Hf2Ti4In3 in C2/m, (100) surface plane, film 13.8 angstroms in thickness; r²SCAN; vacuum work function 3.88 eV